## orthorhombic Cu<sub>2</sub>Ga<sub>3</sub>NiSc<sub>2</sub>Zr [No. 44]
SevenNet-0 (machine-learned potential) results
transverse acoustic velocity v<sub>T</sub> in polycrystalline form: 1.738 km s⁻¹
Debye temperature derived from elastic moduli: 231.4 K

## orthorhombic CsTlCu<sub>2</sub>Br<sub>4</sub> (cesium thallium copper bromide) [No. 23]
DFT (r2SCAN) results
transverse acoustic velocity v<sub>T</sub> in polycrystalline form: 0.859 km s⁻¹
Debye temperature derived from elastic moduli: 88.00 K